According to HISS, the Au_{Hf} defect in Hf₂S (#194) (1 of 16 replaced) has a density of states within about 0.4 eV of the Fermi energy of 0.190 states/eV per atom. According to HSEsol, the Ni_{Ag}⁰ defect in Ni₇Ag₂ (#162) (simulation box of 27 atoms) has a density of states within about 0.4 eV of the Fermi energy of 0.290 states/eV per atom, a degree of spin polarisation around EF of -43.23 %, a total spin magnetic moment of the cell of 19.42 μ_B and a largest local spin magnetic moment μ_spin of 1.044 μ_B.